DFT results

At the HISS level, Cu₂ScInS₃Te (P1) shows a calculated Eg of 2.55 eV.
At the DFT (PBEsol) level, LaYCo₂Ge₂Si₄ (Amm2) shows a bulk modulus B of 123 GPa.